{"compound": "Ta2Ir5RuGe4", "space_group": "I4/mmm", "system": "+1.6% isotropic strain within the (001) plane", "method": "hybrid DFT (HSE06)", "calculated bandgap [eV]": 0.00}